Compound & Space group & Case & Method & Unit cell dimension a [Å] & b [Å] & Lattice parameter c [Å] & Mass per unit volume [g/cc] & Average nearest-neighbor distance ⟨d$_{NN}$⟩ [Å] & Shortest bond length from Se to its first coordination sphere [Å] \\
\hline
C$_7$H$_4$F$_2$Se & P2$_1$/m & at a pressure of 0.5 GPa & HSE06+D3 & 4.074 & 12.62 & 7.194 & 1.847 & 1.234 & 1.815 \\